transition-state theory on r²SCAN+rVV10 gives the reaction AsH3(g) → AsH2* + H* (dissociative adsorption) at the two atoms of one dimer (bare Si and bare Si) on 2×1-reconstructed Si(001), otherwise Cl-terminated (2.36 nm² surface cell) (remark: this method missed its lab check on barriers) a log10 of the rate constant in s⁻¹ from the adsorbed state at 400 °C of 9.2, a log10 of the rate constant in s⁻¹ from the adsorbed state at 600 °C of 10.0, a log10 of the rate constant in s⁻¹ from the adsorbed state at 800 °C of 10.5 and a log10 of the rate constant in s⁻¹ from the adsorbed state at 1000 °C of 10.9.